Compound  Space group  Method  Density [g/cc]  Signed distance to the hull of all other phases (positive above) [meV/atom]  Cohesive energy of the solid [eV/atom]
NaGdBr4  P-1  r2SCAN+rVV10  4.73  19  3.88